Simulation summary

compound	space group	method	result
Cs2Cr2USe6	C2/m	r²SCAN+rVV10	absolute value of eQV_zz/h at the chromium nucleus 2.48 MHz; Cr NQR frequency ν_NQR (highest line) 1.25 MHz
hexagonal CaAu3In2	P6/mmm	r2SCAN	absolute value of eQV_zz/h at the indium nucleus 181 MHz; In NQR frequency ν_NQR (highest line) 30.1 MHz
monoclinic CsAuAsS3	C2/m	r²SCAN+rVV10	absolute value of eQV_zz/h at the arsenic nucleus 39.4 MHz; As NQR frequency ν_NQR (highest line) 19.8 MHz
tetragonal Cs2K2OCl2	I4/mmm	r²SCAN+rVV10	absolute value of eQV_zz/h at the potassium nucleus 13.2 MHz; K NQR frequency ν_NQR (highest line) 6.64 MHz; electric field gradient V_zz at O -0.31 ×10²¹ V/m²; EFG asymmetry parameter η at the O site 0.00; absolute value of eQV_zz/h at the oxygen nucleus 0.192 MHz; O NQR frequency ν_NQR (highest line) 0.058 MHz